DFT results

compound  symmetry  case  theory  remark  result
polar orthorhombic (Pca21) HfO2 with N on 3.12% of the anion sites and compensating vacancies on 1.56% of the O sites  -  (111) film at -2% biaxial strain, Hf32O61N2 cell, uniform polarization reversal with the polar and spacer layers swapping roles  DFT (LDA)  not checked against measurements  energy barrier to polarisation reversal, ΔE<sub>b</sub> 74.4 meV per formula unit; energy offset of the reversed-polarization state from the starting state, without dopant migration 41.4 meV per formula unit; ferroelectric polarization P<sub>s</sub> along c, half of the total reversal 2P_s 57.9 μC/cm²
magnesium solute at the Σ7 CSL symmetric tilt boundary (321)[-111] in fcc rhodium  -  most stable site, solute coverage of 1 atom per 0.81 nm²  DFT-r2SCAN  -  minimum Mg-Rh distance from the solute 2.65 Å; QTAIM charge of the Mg solute 1.62 e; atomic volume of the Mg solute (Voronoi) 15.2 Å3
OH-terminated amorphous InGaZnO<sub>4</sub> (6.9 OH nm⁻²)  -  F atom (in F4W; bonded to W; accepting an H bond from O; one of 3 alike) of the adsorbed product of the step O-H* + O-WF5* → (O)2WF4* + HF (earlier: WF6 binds at O-H and loses F as HF), surface coverage 0.86 nm⁻²  HSE06 ΔSCF on r²SCAN+rVV10 geometries  not checked against measurements; one small patch, and a learned potential made the glass; the surface is metastable, as it has a lower form; the product may have lower forms  E<sub>B</sub>(F 1s) − E<sub>B</sub>(F 1s, F bonded to W in WF<sub>6</sub> gas) -3.45 eV
OH/NH-terminated β-Si<sub>3</sub>N<sub>4</sub>(0001) (6.0 OH/nm², 6.0 NH/nm²)  -  etch step (*N)2(*NH)Si(OH) + HF(g) + HF(g) → (*N)(*NH)SiF(OH) + *NH + HF(g) (HF breaking the Si-N back bond (to *N), with a second HF as the proton's relay), in-plane cell area of 1.50 nm²  transition-state theory on HSE06-D3(BJ)//r²SCAN+rVV10  r2SCAN+rVV10 missed its lab check on barriers; a higher saddle may lie on the way; the saddle may be that of another motion; the surface is metastable, as it has a lower form  log10 of the rate constant in s⁻¹ for passage from the adsorbed state through the TS at 25 °C -11.5; log10 of the rate constant in s⁻¹ for passage from the adsorbed state through the TS at 250 °C -1.3; log10 of the rate constant in s⁻¹ for passage from the adsorbed state through the TS at 600 °C 4.2
SiO2 on Si0.75Ge0.25(110) strained to Si  -  added O atom (bonded to 1 H at 0.97 Å and 1 Si at 1.60 Å with an angle of 120°; 4.8 Å into the amorphous SiO2 from the interface) at a Si dangling bond (backed by three O) with added OH (charge 0; 4.5 Å into the amorphous SiO2 from the interface) in a stack  r²SCAN ΔSCF on HSE06 geometries  atoms' shifts narrowly missed their lab check; one small model of the interface  E<sub>B</sub> − ⟨E<sub>B</sub>⟩ for O 1s (average taken inside the amorphous SiO<sub>2</sub> without the defect) -0.38 eV
gas-phase protolysis Hf(N(CH3)2)3Cp + N2H4 → Hf(N(CH3)2)3(NH2NH) + CpH  -  -  ωB97X-D3(BJ)  -  singlet TS entropy relative to isolated reactants (T = 298 K, p = 1 bar) -178.2 J/(mol K); ΔZPE‡ (singlet, relative to separated reactants) -11.7 kJ/mol
diamond cubic silicon  Fd-3m, #227  Sb–Te defect pair (SbSi–TeSi), total spin moment of 0 μB in the +1 charge state and 1 μB in the 0 charge state  r²SCAN + one-dimensional multiphonon theory with HSE06 coupling  it has rearranged away from the named sites; depends on the cell's size; from an extrapolated curve; near or past the s-wave limit, so it only shows fast capture; such values missed their lab check badly, and real capture can be far faster  σ<sub>n</sub>(T = 300 K) for direct multiphonon capture of an electron at a defect of charge +1 3e-13 cm²
a-In–Ga–Zn–O with cation ratio In:Ga:Zn = 2:3:1  -  O atom (bonded to 2 In and 1 Ga; 2.60 Å from the defect) at an O vacancy holding two H (charge +2; as one H on metal and a hydroxyl; the missing O was bonded to 2 In and 2 Ga; nearest metals Ga at 1.9 Å, Ga at 2.4 Å, In at 2.5 Å, In at 3.0 Å and In at 3.4 Å)  DFT-r2SCAN  not checked against measurements; a learned potential made the glass; without the cell's charged background, about 0.2 eV higher per unit of positive charge; with the core hole its sign may differ  initial-state O 1s binding energy relative to the average for oxygen in the defect-free film 0.37 eV; initial-state contribution to the O 1s binding energy shift, referenced to the same atom with no defect present 0.29 eV
amorphous In-Ga-Zn oxide (In:Ga:Zn = 2:1:3)  -  Zn atom (neighbours O at 1.89, 1.93, 2.10 and 2.12 Å; nearest metal Zn at 2.89 Å; 2.23 Å from the defect) at an O vacancy holding one H (charge 0; as H on metal; the missing O was bonded to 1 In and 2 Zn; nearest metals Zn at 1.9 Å, In at 2.2 Å, Zn at 2.2 Å, In at 2.8 Å and Zn at 3.1 Å)  DFT-r2SCAN  not checked against measurements; a learned potential made the glass; it may ionize in a larger cell; the isotropic part lacks core polarization; this form is never the stable one in HSE06  isotropic HFCC of ⁶⁷Zn 15.9 MHz; principal value of A(⁶⁷Zn) with the smallest magnitude 8.5 MHz; principal value of A(⁶⁷Zn) with the second-largest magnitude 14.3 MHz; zinc-67 principal hyperfine parameter A of largest magnitude 24.8 MHz
alpha-cristobalite SiO<sub>2</sub> (101) surface carrying 4.9 × 10¹⁴ single silanols/cm²  -  band of the bend of OH bonded to Hf and O (mixed with the torsion of OH bonded to Si; bend of OH bonded to Hf and Si; the lower in wavenumber of 2 such; 2 modes per cell) at the reacting site after the step O-HfCl3* + H2O2 → O-HfCl2(OOH)* + HCl (earlier: HfCl4 binds at O-H and loses Cl as HCl), simulation cell of 1.6 nm²  r²SCAN+rVV10  not checked against measurements; the product may have lower forms; less sure, as it couples to atoms that were held  per-cell infrared absorption intensity for light polarized normal to the surface 5.0 km/mol
monoclinic zirconia  P2<sub>1</sub>/c, #14  C–Y defect pair (CO–YZr), charge 0, spin 1/2, on the O site with 3 Zr at a mean 2.09 Å, about C1 symmetry, nucleus: Zr with 7 O at 2.07 to 2.26 Å, 3.12 Å from the atom with the most spin  PBEsol on HSE06 geometries  the isotropic part is numerically unsure by about 3 MHz; the isotropic part lacks core polarization  ⁹¹Zr Fermi contact term A<sub>iso</sub> -10.1 MHz
Si<sub>28</sub>B<sub>6</sub>P<sub>4</sub>O<sub>75</sub> glass (a borophosphosilicate with Si, B and P in the atomic proportions 14:3:2)  -  reaction Si-O + HCl → Si-Cl + H-O of one molecule with one Si-O bond, for one representative 1.61 Å Si–O bond, attacked Si coordinated by 4 O, leaving O by 2 Si, Si–O–Si angle 150°  PBE0-D3(BJ) on r²SCAN+rVV10 geometries  barely checked against measurements; the glass is a bond-switching model; probably about 0.2 eV too low, to judge by coupled cluster on molecules  barrier height ΔE‡ relative to the infinitely separated molecule and glass 1.61 eV; activation energy relative to the molecule's lowest-energy state next to the bond 1.96 eV
rutile SnO2  P42/mnm  C on O's site, charge -1, 1 unpaired electron, no free-carrier scattering, 1e20 defects/cm³  HSE06 (partly with r²SCAN force constants) + T-matrix and Boltzmann transport  the same calculation in r2SCAN missed its lab check on dopants that give free carriers; leaves out scattering by the defect's spin or reorientation  mean phonon-defect scattering rate at 1.5 THz (mass perturbation only) 0.00076 ns⁻¹; mean phonon-defect scattering rate at 2 THz (mass perturbation only) 0.0022 ns⁻¹; mean phonon-defect scattering rate at 3 THz (mass perturbation only) 0.0089 ns⁻¹; mean phonon-defect scattering rate at 4 THz (mass perturbation only) 0.034 ns⁻¹; mean phonon-defect scattering rate at 6 THz (mass perturbation only) 0.61 ns⁻¹; mean phonon-defect scattering rate at 8 THz (mass perturbation only) 9.9 ns⁻¹
isolated Co adatom on Au(111) under 1.5% biaxial tensile strain  -  -  DFT-PBEsol  not checked against measurements  activation energy for adatom hopping along the easiest direction 0.113 eV; exchange diffusion barrier with a surface atom 0.707 eV
reaction Al(N(CH3)2)Cl* → Al(N(CH3)2)* + Cl* on Al/Cu-terminated θ-CuAl2(101)  -  -  harmonic transition-state theory on rev-vdW-DF2  this method missed its lab check on barriers  base-10 logarithm of the forward reaction rate constant in s⁻¹ at 200 °C 4.7; base-10 logarithm of the forward reaction rate constant in s⁻¹ at 300 °C 6.2; base-10 logarithm of the forward reaction rate constant in s⁻¹ at 400 °C 7.1; log10 of the site-normalized backward rate constant in s⁻¹ at unit coverages, 300 °C 8.2
a-In–Ga–Zn–O with cation ratio In:Ga:Zn = 1:4:1  -  Ga atom (bonded to 5 O; 3.72 Å from the defect) at an O vacancy with one H 2.6 Å away (charge -1; as H on metal; the missing O was bonded to 1 In and 2 Ga; the metals nearest to the vacant site are Ga at 1.4 Å, In at 1.9 Å, Ga at 2.1 Å, Zn at 3.1 Å and Ga at 3.4 Å)  HSE06 on r²SCAN geometries  such values missed their lab check; a learned potential made the glass; metals trap two of the electrons, and in HSE06 such forms are almost never as stable as charge +1  ⁷¹Ga QCC (C_Q) 11.3 MHz